First-principles data

Si4SeS7, sheet by DFT (PBEsol) (remark: doubtful: it includes the strain energy of another functional's geometry) -> E<sub>mix</sub> (reference: SiS<sub>2</sub> and SiSe<sub>2</sub> sheets of the same type) 2.591 meV/atom